Ba1 Bi2 O4 (C2/c, monoclinic) was studied in r²SCAN+rVV10, where its total magnetic moment per atom equals 0.00 μ_B/atom.
Within r²SCAN, beta-Ca2SiO4 (P21/c) is found to have a total magnetic moment per atom of 0.00 μ_B/atom.
Within r²SCAN+rVV10, Tb4CoFeAlCrO12 (P-1) (remark: 4f moments left out) is found to have a total magnetic moment per atom of 0.10 μ_B/atom.
Within r²SCAN, In1 Mo1 N2 (P3m1, trigonal) is found to have a total magnetic moment per atom of 0.00 μ_B/atom.
Within r²SCAN, RuOs2B6 (Pmmn) is found to have a total magnetic moment per atom of 0.00 μ_B/atom.
Pt3 Sb3 Te1 Y1 Zr2 (Cc, monoclinic) was studied in r²SCAN, where its total magnetic moment per atom equals 0.00 μ_B/atom.
Within r²SCAN+rVV10, CdHfN2 (R-3m) is found to have a total magnetic moment per atom of 0.00 μ_B/atom.
LiDy2VO6 (Pm) was studied in r²SCAN (remark: 4f moments left out), where its total magnetic moment per atom equals 0.00 μ_B/atom.